Simulation summary

At the r2SCAN+rVV10 level, a surface Si atom (bonded to O and 2 C, and to Cl of the adsorbate; 1.3 Å below the adsorbate-free surface's top heavy atom) beside reacted Cl2 (split into CH3Cl (with CH3 from the slab, with no bond to the surface) and Cl (on Si)) on α-cristobalite SiO2(101) surface with 2.4 OSi(CH3)3 and 2.4 OH groups per nm² (0.61 nm⁻² coverage) (remark: one of several forms of this termination; other products may be lower) shows an internuclear distance of the silicon-oxygen bond of 1.64 Å, a shortest Si–C bond length of 1.84 Å, a Si-C bond length (max) of 1.85 Å and a silicon–chlorine bond distance to the adsorbate of 2.07 Å.